When the reaction Ti(C2H5)CpCl2* → Ti(C2H4)CpCl2* + H* on Al-terminated γ-TiAl(110) is calculated with harmonic transition-state theory on optB88-vdW//rev-vdW-DF2 (remark: the same calculation in rev-vdW-DF2 missed its lab check on barriers; the barrier may be too low, as DFT didn't follow the whole path; the barrier may be far too high, as the path may not begin at the reactant's lowest pose), the log10 kf(200 °C) in s⁻¹ is 2.6, the log10 kf(300 °C) in s⁻¹ is 4.3, the log10 kf(400 °C) in s⁻¹ is 5.5 and the base-10 logarithm of the per-site reverse rate constant in s⁻¹ at 300 °C and unit coverages is 5.5.

When an O atom (bonded to 3 In and 1 Ga; 2.67 Å from the defect) at an O vacancy holding one H (charge -1; as H on metal; the missing O was bonded to 3 In and 1 Ga; nearest metals Ga at 1.3 Å, In at 1.7 Å, In at 2.6 Å, In at 2.6 Å and In at 3.7 Å) in a-In-Ga-O (cation ratio In:Ga = 3:1) is calculated with r²SCAN (remark: not checked against measurements; a learned potential made the glass; metals trap two of the electrons, and in HSE06 such forms are almost never as stable as charge +1; without the cell's charged background, about 0.2 eV higher per unit of positive charge; with the core hole its sign may differ), the O 1s binding energy shift without final-state effects, relative to the O average in the defect-free film is 0.27 eV and the initial-state ΔBE(O 1s) vs. the same atom without the defect is 0.07 eV.

When the process e⁻ + YI2(OH) → YI2⁻ + OH (DEA, gas phase) is calculated with CCSD(T)//ωB97X-D3(BJ) (remark: not checked against measurements), the thermochemical threshold Eth(0 K) is 3.85 eV.

When a C atom (bonded to 3 F and C; C-F 1.33 to 1.34 Å, C-C 1.55 Å) of intact adsorbed hexafluoroacetylacetone (enol) on InGaZnO4 (amorphous, bare surface) (surface concentration Γ = 0.86 nm⁻²) is calculated with r²SCAN on r²SCAN+rVV10 geometries (remark: one small patch, and a learned potential made the glass; at best metastable, as a reacted form is lower; a bond of the surface opens), the C Bader charge (ground state) is 1.89 e, the Bader charge on C in the core-hole state, including the charge of the hole is 0.93 e and the Bader electrons gained by the adsorbate upon core-hole creation (overestimates the charge transfer) is 0.19.